DFT results

With r2SCAN+rVV10, we obtain for the (0 0 1) facet of NbVMo3 in Cmcm (8.8 Å slab) a surface energy of 3.10 J/m2.
Calculations on the (1 1 1) facet of Cu3Ge (copper germanide) in Pm-3m (14.8 Å slab) with PET-OMat-S (machine-learned potential) yield a surface energy of 0.85 J/m2.
Calculations on the (1 1 0) facet of Y4AgZn in P4/mmm (5.0 Å slab) with r2SCAN yield a surface energy of 0.97 J/m2.
Calculations on the (100) surface of Ti2In5 in P4/mbm (14.9 Å film) with r2SCAN+rVV10 yield a surface energy of 1.45 J/m2.